Computed values

Compound	Space group	System	Method	Remark	Phonon thermal conductivity at 300 K and a defect density of 1 × 10²¹ cm⁻³ [W/(m·K)]
3C-SiC	F-43m, No. 216	Hf substituting for C, neutral, Hf relaxed off the site, like an interstitial beside a vacancy	PBEsol (partly with r2SCAN force constants) + T-matrix and Boltzmann transport	the same calculation in r2SCAN missed its lab check; may not be converged in the phonon mesh; rough, as it's largely extrapolated to long waves; from a small supercell, whose images affect the defect strongly	30.7